Simulation summary

Within r2SCAN with half a core hole, an O atom (neighbours Zn at 1.91 Å (which has 4 O), Zn at 1.92 Å (4 O), Zn at 1.97 Å (4 O), Zn at 2.08 Å (4 O)) in amorphous InGaZnO4 (cooled at 270 K/ps) (defect-free, quenched sample 2, 1 eV broadening, energy scale calibrated to ZnO's measured peak) (remark: not checked against measurements; a learned potential made the glass) is found to have a X-ray absorption cross-section σ at O K-edge peak 1 of 3 of 1.45 Mb, an absolute height of the 2nd of 3 peaks in the oxygen K-edge absorption spectrum of 0.95 Mb and an O K-edge NEXAFS cross section at the 3rd of 3 maxima of 0.60 Mb.